Formula & System & Functional & Remark & Result \\
\hline
a-InGaZnO$_4$ at a low density of 5.24 g/cm³ & O atom (bonded to 2 In, 1 Ga and 1 Zn; 2.84 Å from the defect) at an O vacancy (charge 0; the missing O was bonded to 2 Ga and 1 Zn; nearest metals Zn at 1.5 Å, Ga at 1.5 Å, Ga at 2.6 Å, In at 3.3 Å and In at 3.8 Å) & DFT-r2SCAN & such values missed their lab check; a learned potential made the glass; includes a lasting rearrangement of the glass & NQCC C_Q for ¹⁷O -1.90 MHz; quadrupole asymmetry parameter η 0.64 \\
a-InGaO (In:Ga = 1:1) & O atom (bonded to 3 In; 2.68 Å from the defect) at an O vacancy holding one H (charge -1; as H on metal; the missing O was bonded to 2 In and 1 Ga; nearest metals In at 1.8 Å, In at 2.1 Å, Ga at 2.1 Å, In at 3.7 Å and Ga at 3.7 Å) & LAK on r²SCAN geometries & such values missed their lab check; a learned potential made the glass; metals trap two of the electrons, and in HSE06 such forms are almost never as stable as charge +1 & NQCC C_Q for ¹⁷O 3.87 MHz \\